DFT results

According to r2SCAN+U, barium praseodymium nickel oxide (BaPr2NiO5) (Immm, orthorhombic) has a non-4f contribution to the total magnetic moment of 0.00 μB per formula unit.
According to r2SCAN+rVV10, erbium iridium iodide (Er7IrI12) (R-3, rhombohedral) has a mh (∥ ab) of 2.5 m0 and a hole effective mass along c of 1.9 m0.
At the r2SCAN level, the Y-Rh-Au-Al compound Y2RhAu3Al4 (P-4m2, tetragonal) shows a bulk elastic modulus of 115 GPa.
At the r2SCAN + spin-orbit coupling level, AgHgAsS3 (Cc) shows a valence-band spin splitting of 1 meV, an energy separation of the spin-split conduction bands of 0.00 meV and a coefficient α of the linear-in-k spin splitting in the conduction band of 0.08 eV Å.
At the HSE06 level, Sr2Pt4BiSb3 (P-4m2) shows a theoretical band gap Eg of 0.00 eV.
According to r2SCAN, dysprosium holmium yttrium nitride (DyHo2YN4) (P2/m, monoclinic) has a mean atomic volume of 14.4 Å³ per atom.
At the r2SCAN level, PtPd6CaSr2B2 (R-3m, rhombohedral) shows an imaginary dielectric function ε2 (interband only) at 0.5 eV of 57, an imaginary dielectric function ε2 (interband only) at 0.75 eV of 53, an imaginary dielectric function ε2 (interband only) at 1 eV of 35, an imaginary dielectric function ε2 (interband only) at 1.25 eV of 35, an imaginary dielectric function ε2 (interband only) at 1.5 eV of 20 and an imaginary dielectric function ε2 (interband only) at 2 eV of 16.
At the r2SCAN level, La2Pd6Sb3 (P-62m) shows an average imaginary part of the interband relative permittivity (800–2500 nm) of 36.
At the r2SCAN level, the Mo-Zn-Al compound MoZnAl2 (I4/mmm, tetragonal) shows an absolute value of the nuclear quadrupole coupling constant of zinc of 22.3 MHz, a frequency of the uppermost Zn NQR line of 6.70 MHz, a principal EFG component Vzz at the Al site of -1.33 ×10²¹ V/m², an EFG asymmetry parameter η at the Al site of 0.00, an absolute value of the nuclear quadrupole coupling constant of aluminum of 4.70 MHz and a frequency of the uppermost Al NQR line of 1.41 MHz.
According to r2SCAN, chalcopyrite NaPN2 has an electron density-of-states effective mass of 0.93 m0, an effective conduction band density of states (300 K) of 2.2e+19 cm^-3, an energy distance from the lowest conduction band to the next of 0.55 eV, a hole eff. mass of 2.1 m0, a hole density-of-states effective mass of 6.8 m0 and a valence band effective density of states Nv at 300 K of 4.5e+20 cm^-3.
According to r2SCAN+rVV10, Ti2N2BrCl (Pmm2) has a minimum Ti–N interatomic distance of 2.00 Å, a minimum Ti–Cl interatomic distance of 2.46 Å and a minimum Ti–Br interatomic distance of 2.58 Å.
At the r2SCAN level, the Ca-Mg-Ag-Ga compound Ca2MgAg4Ga3 (P-4m2, tetragonal) shows a mean atoms-in-molecules (AIM) basin volume for Ca of 15.1 Å^3, a mean atoms-in-molecules (AIM) basin volume for Mg of 7.5 Å^3, a mean atoms-in-molecules (AIM) basin volume for Ag of 26.7 Å^3 and a mean atoms-in-molecules (AIM) basin volume for Ga of 22.0 Å^3.
According to r2SCAN shifted to the HSE06 gap, Mg4As2O (I4/mmm) has a theoretical absorption onset relative to the band gap of 0.94 eV, an E_onset (direct absorption, α = 10/μm) of 3.08 eV, an optical absorption coefficient for vertical transitions at a wavelength of 589 nm of 0.00 per μm and a theoretical maximum power conversion efficiency of a 0.5 μm thick solar cell from direct absorption of 6.6 %.
According to r2SCAN, barium strontium aluminum germanide (BaSrAl2Ge2) (P-3m1, trigonal) has a principal EFG component Vzz at the Ge site of 0.27 ×10²¹ V/m², an EFG asymmetry parameter η at the Ge site of 0.00, an absolute value of the nuclear quadrupole coupling constant of germanium of 1.27 MHz and a frequency of the uppermost Ge NQR line of 0.211 MHz.
According to HSE06, rubidium silver iridium fluoride (RbAgIrF6) (C2, monoclinic) has a theoretical Eg (direct) of 2.15 eV.
At the r2SCAN shifted to the HSE06 gap level, cesium nickel copper hydride (CsNiCuH6) (P312, trigonal) shows an ordinary refractive index at 589 nm of 4.14 and a c-axis refractive index at 589 nm of 2.03.